First-principles data

| Compound | Case | Functional | Remark | Result |
|---|---|---|---|---|
| excess K atom in non-crystalline Ru$_{72}$B$_{28}$ | geometry-optimized from the largest cavities, site average | r²SCAN | a learned potential made the glass | Bader charge of K at rest 0.60 e; volume of the Bader basin of K at its resting site 13.1 Å3; magnetic moment on K at its relaxed site 0 μB; d$_{min}$(K–X) at rest, X = any neighbouring atom 2.65 Å |
| amorphous In-Zn oxide (In:Zn = 1:2) | Zn atom (bonded to 5 O; to 6 O without the defect; 3.41 Å from the defect) at interstitial H (charge -1; as a hydroxyl; nearest metals Zn at 2.2 Å, Zn at 2.4 Å, Zn at 2.5 Å, Zn at 2.5 Å and Zn at 2.6 Å) | LAK on r²SCAN geometries | such values missed their lab check; a learned potential made the glass; it may ionize in a larger cell; metals trap two of the electrons, and in HSE06 such forms are almost never as stable as charge +1; includes a lasting rearrangement of the glass | ⁶⁷Zn NQCC (C_Q) 18.7 MHz |